First-principles data

With DD-PBE0 on HSE06 geometries, we obtain for As on Si's site next to Sc on Si's site in 4H-SiC [P63mc] (4H polytype, charge +1, spin 1/2, on the hexagonal site of Si and the quasi-cubic site of Si, about Cs symmetry, nucleus: C with 4 Si at 1.90 to 1.94 Å and 1 Sc at 2.89 Å, 3.18 Å from the atom with the most spin) an isotropic ¹³C hyperfine coupling a of 3.48 MHz, an axial ¹³C hyperfine coupling b (A∥ = a + 2b) of 3.46 MHz and a net spin on the atom (in its Voronoi cell) of 0.030 electrons.

With DD-PBE0 on HSE06 geometries, we obtain for the Mg-Sn pair (MgC–SnC) in cubic diamond (C) (charge -1, spin 1/2, about C1 symmetry, nucleus: C with 3 C at 1.43 to 1.55 Å and 1 Mg at 1.82 Å, with the most spin) an isotropic ¹³C hyperfine coupling a of 152 MHz, an axial ¹³C hyperfine coupling b (A∥ = a + 2b) of 46.8 MHz and a net spin on the atom (in its Voronoi cell) of 0.379 electrons.